First-principles data

* clean AlAs(110), reaction In(CH3)3(g) → In(CH3)2* + CH3* (dissociative adsorption; In(CH3)2 goes to the As atom and CH3 to the Al atom) at two bonded surface atoms (bare Al and bare As), 1.36 nm² cell: RPBE//r²SCAN+rVV10 (remark: not checked against measurements) reaction energy ΔE, separated reactants → product -0.72 eV
* reaction step from Al(CH$_3$)$_3$Cl* and MoO$_2$Cl* to Al(CH$_3$)$_2$Cl* and MoO$_2$(CH$_3$)Cl* on the Mo(110) facet: optB88-vdW//rev-vdW-DF2 (remark: this method puts whole depositions too far uphill; a pose with a barely broken bond is lower) reaction energy at infinite separation of the adsorbed species -0.71 eV
* reaction CH$_2$CCCHCHC* + O* → CHCCCHCHC* + OH* on the Rh(211) surface: rev-vdW-DF2 (remark: not checked against measurements) reaction energy at infinite separation of the adsorbed species -0.16 eV
* the reaction CH3N* → CH2N* + H* on Si-terminated tetragonal MoSi2(112): r²SCAN+rVV10//rev-vdW-DF2 (remark: not checked against measurements) reaction energy at infinite separation of the adsorbed species 0.19 eV
* reaction Ni(tmeda)* → Ni(CH3N(CH3)CH2CHN(CH3)CH3)* + H* on Ni-terminated δ-Ni2Si(100) (axes b < a < c), tmeda: tetramethylethylenediamine: r²SCAN+rVV10//rev-vdW-DF2 (remark: this method puts whole depositions too far uphill) reaction energy at infinite separation of the adsorbed species 0.31 eV
* the reaction COH* → OH* + C* on Si/Ti-terminated C54-TiSi2(131) (axes a < b < c): optB88-vdW//rev-vdW-DF2 (remark: not checked against measurements; the surface itself rearranges) reaction energy at infinite separation of the adsorbed species -1.44 eV
* Cl-terminated Si(100)-(2×1), one Cl per dimer atom, etch step (*Si)2GeCl2 → the surface without it + GeCl2(g) (GeCl2 leaving; once the site has reacted with 1 Cl2; Ge in place of the reacting Si atom), 1.18 nm² cell: RPBE//r²SCAN+rVV10 (remark: r2SCAN+rVV10 missed its lab check on desorption; includes the strain of a crowded layer) reaction energy to the separated products -1.21 eV, product desorption energy -0.78 eV
* reaction Al(dmap)I2* → Al(dmap)I* + I* on Al-terminated θ-CuAl2(001), dmap: 1-dimethylamino-2-propoxide: r²SCAN+rVV10//rev-vdW-DF2 (remark: this method puts whole depositions too far uphill) reaction energy at infinite separation of the adsorbed species -0.10 eV
* bare Ge(100), with buckled dimers (p(2×2)), etch step ClF3(g) → ClF2 (on 1 Ge) + F (on 1 Ge) (ClF3 breaking its Cl-F bond), 1.28 nm² cell: HSE06-D3(BJ)//r²SCAN+rVV10 (remark: not checked against measurements) ΔE (separated reactants → product) -5.30 eV
* PSG with a 1:8 P:Si atomic ratio (modeled as Si$_{32}$P$_4$O$_{74}$), reaction P-O + H2O → P-OH + H-O of one molecule with one P-O bond, at one 1.56 Å bond picked for a low transition state, with the attacked P bonded to 4 O, and the leaving O to 1 P and 1 Si at an angle of 153° to the bond: r²SCAN on r²SCAN+rVV10 geometries (remark: the same calculation in r2SCAN+rVV10 missed its lab check on reaction energies; the glass is a bond-switching model) net reaction energy E$_{rxn}$ (reference: molecule in vacuum and empty glass matrix, negative values favorable) 0.02 eV
* reaction CH$_3$NH* → CH$_3$* + NH* on Ru/Si-terminated CsCl-type RuSi(110): optB88-vdW//rev-vdW-DF2 (remark: not checked against measurements) reaction energy at infinite separation of the adsorbed species 0.01 eV
* Ti(0001) with 0.8 F/nm² on the terrace, etch step *TiF + *F → TiF2(g) (the Ti is an adatom, and takes F from the terrace), 1.19 nm² cell: rev-vdW-DF2//r²SCAN+rVV10 (remark: not checked against measurements; its electronic state is in doubt; r2SCAN+rVV10's magnetism here may be an artefact) reaction energy with the products still adsorbed 0.54 eV, reaction energy to the adsorbed product in its most stable configuration found 0.17 eV
* hydroxylated ZrO$_2$($\bar{1}$11) in the monoclinic phase, with 4.5 bridging OH/nm², reaction O-H* + MoOF4 → O-MoOF3* + HF, 1.33 nm² cell: HSE06-D3(BJ)//r²SCAN+rVV10 (remark: not checked against measurements) E(adsorbed products) − E(separated reactants) -3.34 eV
* otherwise clean Si(001)-2×1 with rebonded SB steps, reaction CH3* + H* → CH4(g) (recombinative desorption) at the two atoms of the upper terrace's last dimer (Si-CH3 and Ge-H), 4.73 nm² cell: r²SCAN+rVV10 (remark: not checked against measurements; a structure isn't fully relaxed; other bonds change too; the steps were kept buckled, though a level form with spins is lower in some methods) reaction energy to the separated products 1.35 eV, desorption energy of the gaseous product -0.01 eV
* SiHBr$_2$* dissociation to SiHBr* + Br* over Si-terminated TiSi(210) (lattice constants b < c < a): r²SCAN+rVV10//rev-vdW-DF2 (remark: not checked against measurements) reaction energy at infinite separation of the adsorbed species -0.05 eV
* amorphous SiO2 with 4.1 OH per nm², reaction O-H* + Ru(tmm)(CO)3 → O-Ru(CO)3(tmm·H)* (Ru(tmm)(CO)3 = tricarbonyl(trimethylenemethane)ruthenium) at a full inhibitor layer of butanoic acid (bound by nPrCOOH + OH* → C4H7O2* + H2O; 3.4 per nm²), 1.45 nm² cell: ωB97M-V//r²SCAN+rVV10 (remark: not checked against measurements; one patch of a glass that a learned potential made; the slab has a lower form) E(adsorbed products) − E(separated reactants) 0.52 eV
* pristine Ru(0001), reaction CCTBA → C12H9Co2O6* + H* (by C-H scission; CCTBA = dicobalt hexacarbonyl tert-butylacetylene), 1.01 nm² cell: RPBE//r²SCAN+rVV10 (remark: not checked against measurements) E(adsorbed products) − E(separated reactants) -2.97 eV
* reaction AlH2(Me-amd)* → AlH(Me-amd)* + H* on Al/Co-terminated CoAl(110), Me-amd: N,N'-dimethylacetamidinate: RPBE//rev-vdW-DF2 (remark: this method puts whole depositions too far uphill) reaction energy at infinite separation of the adsorbed species -0.10 eV
* O$_2$(a) → 2 O(a) over W(110): optB88-vdW//rev-vdW-DF2 (remark: not checked against measurements) reaction energy at infinite separation of the adsorbed species -6.98 eV
* H$_2$O* + I* → HI* + OH* step on the (111) surface of NiSi with mixed Ni/Si termination: RPBE//rev-vdW-DF2 (remark: not checked against measurements) reaction energy at infinite separation of the adsorbed species 0.47 eV
* otherwise clean Si(001)-2×1 with one Ga atom at the nearest like top-layer site not bonded to the site, reaction H* + H* → H2(g) (recombinative desorption) at the two atoms of one dimer (Si-H and Si-H), 2.36 nm² cell: rev-vdW-DF2//r²SCAN+rVV10 (remark: not checked against measurements) reaction energy to the separated products 1.82 eV, ΔE$_r$ to the adsorbed product state, prior to desorption 1.76 eV, desorption energy of the gaseous product 0.06 eV
* non-crystalline Al$_2$O$_3$ with 7.2 surface OH groups per square nanometer, reaction SiMe3(NMe2) → SiMe3* + NMe2* (SiMe3(NMe2) = (dimethylamino)trimethylsilane), 1.11 nm² cell: ωB97M-V//r²SCAN+rVV10 (remark: not checked against measurements; one patch of a glass that a learned potential made; the slab has a lower form) E(adsorbed products) − E(separated reactants) -0.09 eV
* the reaction Al(N(CH3)2)2* + TaCl5* → Al(N(CH3)2)2Cl* + TaCl4* on Al-terminated Al3Ta(110): RPBE//rev-vdW-DF2 (remark: this method puts whole depositions too far uphill; the program warned about an electronic state) reaction energy at infinite separation of the adsorbed species -1.38 eV
* non-crystalline Si$_2$N$_2$O, reaction Si-O + HBr → Si-Br + H-O of one molecule with one Si-O bond, at one 1.64 Å bond picked as typical, with the attacked Si bonded to 1 O and 3 N, and the leaving O to 2 Si at an angle of 126° to the bond: rev-vdW-DF2 on r²SCAN+rVV10 geometries (remark: the same calculation in r2SCAN+rVV10 missed its lab check on reaction energies; a learned potential made the glass; other bonds change too) net reaction energy E$_{rxn}$ (reference: molecule in vacuum and empty glass matrix, negative values favorable) 1.34 eV
* the reaction SiH2I* → SiH2* + I* on Si-terminated tetragonal WSi2(112): rev-vdW-DF2 (remark: not checked against measurements) reaction energy at infinite separation of the adsorbed species -0.56 eV
* Cl loss from adsorbed MoO$_2$Cl$_2$ to give MoO$_2$Cl* and Cl* on β-Mo$_2$N(001) with Mo/N termination: r²SCAN+rVV10//rev-vdW-DF2 (remark: this method puts whole depositions too far uphill) reaction energy at infinite separation of the adsorbed species 0.40 eV
* reaction NH$_3$* + F* → NH$_2$* + HF* on the Co(0001) surface: RPBE//rev-vdW-DF2 (remark: not checked against measurements) reaction energy at infinite separation of the adsorbed species 0.66 eV
* surface reaction CH$_2$NH* → CHNH* + H* on the Si-terminated IrSi(011) surface (axes b < a < c): r²SCAN+rVV10//rev-vdW-DF2 (remark: not checked against measurements) reaction energy at infinite separation of the adsorbed species -0.35 eV
* conversion of Al(N(CH$_3$)$_2$)3 and TiBr$_4$ into Al(N(CH$_3$)$_2$)3Br and TiBr$_3$ (all adsorbed) on the aluminum-terminated (110) face of Al$_3$Ti: r²SCAN+rVV10//rev-vdW-DF2 (remark: this method puts whole depositions too far uphill; may include the slab's own magnetism; the program warned about an electronic state) reaction energy at infinite separation of the adsorbed species 0.45 eV
* Cu(111) with 1.1 Cl/nm² on the terrace, etch step *CuCl + *Cl → CuCl2(g) (the Cu is an adatom, and takes Cl from the terrace), 0.88 nm² cell: r²SCAN+rVV10 (remark: not checked against measurements) reaction energy with the products still adsorbed -0.12 eV
* isomerization of cyclic CCCHCHCH(ads) to CCHCHCHC(ads) over Al/Sc-terminated Al$_3$Sc (111): rev-vdW-DF2 (remark: not checked against measurements) reaction energy at infinite separation of the adsorbed species 0.82 eV
* the reaction AlCl2* → AlCl* + Cl* on Al/Ir-terminated IrAl(110): RPBE//rev-vdW-DF2 (remark: this method puts whole depositions too far uphill) reaction energy at infinite separation of the adsorbed species 0.18 eV